Computed values

crystal & symmetry & case & method & remark & result \\
\hline
PbBrCl & Cmmm, orthorhombic & - & rev-vdW-DF2 & - & lowest optical phonon at the zone centre (negative if imaginary) -28.02 cm⁻¹ \\
Fe4IrNiSi2 & P-4m2, tetragonal & - & PET-OMat-S (machine-learned potential) & - & lowest optical phonon at the zone centre (negative if imaginary) 92.57 cm⁻¹ \\
ZrNbCoSi2 & I-4m2, tetragonal & - & GGA-PBEsol & - & lowest optical phonon at the zone centre (negative if imaginary) 107.1 cm⁻¹ \\
Si2HCl5 & P2_1/c, monoclinic & P = 1 GPa & r²SCAN+D3(BJ) & - & lowest optical phonon at the zone centre (negative if imaginary) 19.80 cm⁻¹ \\
Ti3CrN4 & R-3m, rhombohedral & - & SevenNet-0 (machine-learned potential) & - & lowest optical phonon at the zone centre (negative if imaginary) 71.15 cm⁻¹ \\
CaOsFeP2 & I-4m2, tetragonal & - & GGA-PBEsol & - & lowest optical phonon at the zone centre (negative if imaginary) 169.3 cm⁻¹ \\
ordered SrMgSi0.5Sn0.5 & P2_1/m, monoclinic & - & PET-OMAD-S (machine-learned potential) & - & lowest optical phonon at the zone centre (negative if imaginary) 73.35 cm⁻¹ \\
Ta2TiVC3 & Cm, monoclinic & - & PET-OMat-S (machine-learned potential) & - & lowest optical phonon at the zone centre (negative if imaginary) 140.4 cm⁻¹ \\
PbNbS3 & Pm-3m & - & PET-MAD-S 1.6 (machine-learned potential) & - & lowest optical phonon at the zone centre (negative if imaginary) -106.5 cm⁻¹ \\
HfTaCr2C4 & R-3m & - & PET-OMat-S (machine-learned potential) & - & lowest optical phonon at the zone centre (negative if imaginary) 68.24 cm⁻¹ \\
C18H18Br2N2O2 & P-1, triclinic & P = 1 GPa & HSE06+D3(BJ) & - & lowest optical phonon at the zone centre (negative if imaginary) 41.64 cm⁻¹ \\
Cd7HgSeTe7 & Pmm2 & - & SevenNet-0 (machine-learned potential) & - & lowest optical phonon at the zone centre (negative if imaginary) 19.27 cm⁻¹ \\
ZrAgZn & P-62m & - & PET-MAD-S 1.6 (machine-learned potential) & - & lowest optical phonon at the zone centre (negative if imaginary) 64.44 cm⁻¹ \\
ordered Mg0.75Hg0.25S0.25Se0.75 & Pm, monoclinic & - & GGA-PBEsol & - & lowest optical phonon at the zone centre (negative if imaginary) 27.14 cm⁻¹; onset of strong absorption (10 per μm) 2.434 eV; reflectance at 589 nm 22.36 %; refractive index at 589 nm 2.758; extinction coefficient at 589 nm 0.292; refractive index at 193 nm 2.098 \\
In2AlP2As & I4/mmm, tetragonal & - & r²SCAN & - & lowest optical phonon at the zone centre (negative if imaginary) 47.11 cm⁻¹ \\
Zr5Cd2C3 & R-3m, rhombohedral & - & GGA-PBEsol & - & lowest optical phonon at the zone centre (negative if imaginary) 26.41 cm⁻¹ \\
BaAgPSe4 & I-4, tetragonal & - & GGA-PBEsol & doubtful: it relaxed to a cell whose proportions differ from the given one's by over 8% & lowest optical phonon at the zone centre (negative if imaginary) -29.06 cm⁻¹; reflectance at 589 nm 21.51 %; refractive index at 589 nm 2.670; extinction coefficient at 589 nm 0.373; refractive index at 193 nm 1.929; extinction coefficient at 193 nm 1.445 \\
ZnSiO3 & Pnma, orthorhombic & - & SevenNet-l3i5+D3(BJ) (machine-learned potential) & - & lowest optical phonon at the zone centre (negative if imaginary) 125.6 cm⁻¹ \\
LiLa2AuO2Se2 & P-4m2, tetragonal & - & GGA-PBEsol & - & lowest optical phonon at the zone centre (negative if imaginary) 35.35 cm⁻¹ \\
K3SiCl7 & P4/mbm & - & SevenNet-l3i5 (machine-learned potential) & - & lowest optical phonon at the zone centre (negative if imaginary) -34.85 cm⁻¹ \\
La2Co2CSi2 & C2/m, monoclinic & - & PET-OMat-S (machine-learned potential) & - & lowest optical phonon at the zone centre (negative if imaginary) 99.05 cm⁻¹ \\
Mg2CrN3 & C2/c & - & GGA-PBEsol & - & lowest optical phonon at the zone centre (negative if imaginary) -130.1 cm⁻¹ \\
hcp Ni & - & - & GGA-PBEsol & - & lowest optical phonon at the zone centre (negative if imaginary) 141.8 cm⁻¹ \\
MgZrPdIn & F-43m, cubic & - & PET-OMat-S (machine-learned potential) & - & lowest optical phonon at the zone centre (negative if imaginary) 69.22 cm⁻¹ \\
Ti3Ni3Ge2Si & Imm2 & - & SevenNet-l3i5 (machine-learned potential) & - & lowest optical phonon at the zone centre (negative if imaginary) 131.3 cm⁻¹ \\
Ni12AlBi3 & P4/mmm, tetragonal & - & GGA-PBEsol & - & lowest optical phonon at the zone centre (negative if imaginary) 55.81 cm⁻¹ \\
NaMgSbCl6 & P312, trigonal & - & MACE-MPA-0+D3(BJ) (machine-learned potential) & - & lowest optical phonon at the zone centre (negative if imaginary) 44.14 cm⁻¹ \\
TaSn & P6_3/mmc, hexagonal & - & GGA-PBEsol & - & lowest optical phonon at the zone centre (negative if imaginary) -54.92 cm⁻¹ \\
TiVCSi & P-3m1, trigonal & - & PET-OMAD-S (machine-learned potential) & - & lowest optical phonon at the zone centre (negative if imaginary) 128.7 cm⁻¹ \\
NiAgAs & F-43m, cubic & - & PET-OMat-S (machine-learned potential) & - & lowest optical phonon at the zone centre (negative if imaginary) 135.8 cm⁻¹ \\
ordered Zn0.8Hg0.2S0.4Te0.6 & Cm, monoclinic & - & MACE-MPA-0 (machine-learned potential) & - & lowest optical phonon at the zone centre (negative if imaginary) 24.98 cm⁻¹ \\
Ba5Mg6 & P-6m2, hexagonal & - & PET-OMat-S (machine-learned potential) & - & lowest optical phonon at the zone centre (negative if imaginary) 23.71 cm⁻¹ \\